Computed values

Task: estimate the LDA result for Hg3 S7 Zn4 [I-4m2].
Answer: hole eff. mass (directional harmonic avg.) 0.194 m₀